Computed values

Within RPBE//rev-vdW-DF2, the reaction Ir(CH2CHCH2)3* → Ir(CH2CHCH2)2(CH2CCH2)* + H* on Ir(111) precovered with 3.1 CH2CHCH2 per nm² (1.61 nm² cell) (remark: the reactant is unbound in this method, so this means little) is found to have an energy barrier for the surface reaction from the adsorbed initial state of 0.88 eV.

the surface reaction N$_{2}$H$_{4}$(ads) → 2 NH$_{2}$(ads) on Rh(211) with NH preadsorbed at a coverage of 9.4 nm⁻² (in-plane cell area 1.07 nm²) was studied in RPBE//rev-vdW-DF2 (remark: the barrier may be too high, as the path starts above the reactants' lowest state; the layer rearranges into a higher form than its reference, and a lower one may exist), where its energy barrier for the surface reaction from the adsorbed initial state equals 1.12 eV, its E$_{a}$ of the reverse step, with the products adsorbed apart as the reference equals 2.07 eV and its change in transition-state energy from the clean surface, with both energies relative to the gas equals 1.76 eV.

Within optB88-vdW//rev-vdW-DF2, the reaction Ru(Me-amd)2(CO)2* → Ru(Me-amd)(CO)2* + Me-amd* on Ru(0001) (Me-amd: N,N'-dimethylacetamidinate) (remark: the same calculation in rev-vdW-DF2 missed its lab check; DFT didn't follow the whole path) is found to have an energy barrier for the surface reaction from the adsorbed initial state of 0.22 eV and a transition-state energy referenced to the vapour-phase reactant of -4.39 eV.

Within r2SCAN+rVV10//rev-vdW-DF2, Mo(PF$_{3}$)$_{6}$* dissociation into Mo(PF$_{3}$)$_{5}$* and PF$_{3}$* on I-precovered Mo(110) (3.4 I/nm²) (in-plane cell area 1.75 nm²) (remark: the same calculation in rev-vdW-DF2 missed its lab check on clean surfaces' barriers; a ligand is bound by another atom than usual; the barrier may be too high, as the path starts above the reactants' lowest state; only an estimate, as no saddle converged) is found to have an energy barrier for the surface reaction from the adsorbed initial state of 2.17 eV.